monoclinic hafnium oxide, F–Ti complex (F_i–Ti_Hf), charge -2, spin 1/2, about C1 symmetry, nucleus: O with 1 Ti at 1.99 Å and 2 Hf at 2.01 to 2.02 Å, 1.99 Å from the atom with the most spin | PBEsol on HSE06 geometries | isotropic hyperfine interaction with the oxygen-17 nucleus: 5.24 MHz | electron–nuclear dipolar coupling constant T for ¹⁷O (A∥ = A_iso + 2T): -2.25 MHz | CQ(¹⁷O): 1.79 MHz | integrated spin magnetization in the atom's Voronoi volume: 0.019 electrons
bixbyite In2O3 (Ia-3), C on O's site next to Ti on In's site, charge +2, spin 1/2, on the In site with 6 O at a mean 2.19 Å, about C1 symmetry, nucleus: O with 4 In at 2.11 to 2.25 Å, 3.45 Å from the atom with the most spin | hybrid DFT (HSE06) | isotropic hyperfine interaction with the oxygen-17 nucleus: -10.1 MHz | electron–nuclear dipolar coupling constant T for ¹⁷O (A∥ = A_iso + 2T): -3.75 MHz | CQ(¹⁷O): 1.79 MHz | quadrupolar asymmetry parameter ηQ: 0.50 | integrated spin magnetization in the atom's Voronoi volume: 0.024 electrons | Ns↑ − Ns↓ in the atom's PAW sphere: 0.001 electrons
monoclinic ZrO2 (P21/c), Ca on Zr's site next to interstitial H, charge 0, spin 1/2, about C1 symmetry, nucleus: O with 1 H at 1.83 Å, 2 Zr at 2.02 to 2.09 Å and 1 Ca at 2.25 Å, 2.77 Å from the atom with the most spin | hybrid DFT (HSE06) (remark: this charge is never the stable one) | isotropic hyperfine interaction with the oxygen-17 nucleus: -3.88 MHz | electron–nuclear dipolar coupling constant T for ¹⁷O (A∥ = A_iso + 2T): -3.26 MHz | CQ(¹⁷O): 1.52 MHz | quadrupolar asymmetry parameter ηQ: 0.27 | integrated spin magnetization in the atom's Voronoi volume: 0.017 electrons | Ns↑ − Ns↓ in the atom's PAW sphere: 0.001 electrons
quartz (silica) (P3221), Cu–Zr complex (Cu_i–Zr_Si), charge 0, spin 1/2, about C1 symmetry, nucleus: O with 1 Si at 1.59 Å and 1 Zr at 2.00 Å, 2.44 Å from the atom with the most spin | PBEsol on HSE06 geometries (remark: this charge is never the stable one) | isotropic hyperfine interaction with the oxygen-17 nucleus: -42.3 MHz | electron–nuclear dipolar coupling constant T for ¹⁷O (A∥ = A_iso + 2T): -15.9 MHz | CQ(¹⁷O): -2.20 MHz | integrated spin magnetization in the atom's Voronoi volume: 0.113 electrons
rutile TiO2 (P42/mnm), Ir on Ti's site, charge 0, spin 1/2, about C2h symmetry, nucleus: O with 3 Ti at 1.94 to 1.99 Å, 4.08 Å from the atom with the most spin, mean of 4 alike | DD-PBE0 on HSE06 geometries | isotropic hyperfine interaction with the oxygen-17 nucleus: -0.61 MHz | electron–nuclear dipolar coupling constant T for ¹⁷O (A∥ = A_iso + 2T): -0.67 MHz | CQ(¹⁷O): 1.44 MHz | integrated spin magnetization in the atom's Voronoi volume: 0.004 electrons
α-alumina, substitutional Ru on the Al site, charge -2, spin 1/2, about C1 symmetry, nucleus: O with 3 Al at 1.75 to 1.90 Å and 1 Ru at 2.30 Å, 2.3 Å from the atom with the most spin | DD-PBE0 on HSE06 geometries (remark: this charge is never the stable one) | isotropic hyperfine interaction with the oxygen-17 nucleus: -95.1 MHz | electron–nuclear dipolar coupling constant T for ¹⁷O (A∥ = A_iso + 2T): -13.1 MHz | CQ(¹⁷O): 2.57 MHz | integrated spin magnetization in the atom's Voronoi volume: 0.087 electrons
zinc-blende indium phosphide (F-43m), O–N complex (O_P–N_P), charge 0, spin 1/2, about Cs symmetry, nucleus: O with 3 In at 2.19 to 2.20 Å, part of the defect, 3.15 Å from the atom with the most spin | DD-PBE0 on HSE06 geometries | isotropic hyperfine interaction with the oxygen-17 nucleus: -99.3 MHz | electron–nuclear dipolar coupling constant T for ¹⁷O (A∥ = A_iso + 2T): -5.12 MHz | CQ(¹⁷O): 5.53 MHz | integrated spin magnetization in the atom's Voronoi volume: 0.075 electrons
rutile germanium dioxide, As–As complex (As_Ge–As_Ge), charge +1, spin 1/2, about C2v symmetry, nucleus: O with 1 As at 1.88 Å and 2 Ge at 1.88 to 1.93 Å, 1.88 Å from the atom with the most spin, mean of 2 alike | DD-PBE0 on HSE06 geometries (remark: this charge is never the stable one) | isotropic hyperfine interaction with the oxygen-17 nucleus: -86.6 MHz | electron–nuclear dipolar coupling constant T for ¹⁷O (A∥ = A_iso + 2T): -14.2 MHz | CQ(¹⁷O): 8.43 MHz | integrated spin magnetization in the atom's Voronoi volume: 0.085 electrons